| formula | symmetry | theory | lowest optical phonon at the zone centre (negative if imaginary) [cm⁻¹] |
|---|---|---|---|
| Pd₂VHfSi₄ | No. 123 | PBEsol | 68.38 |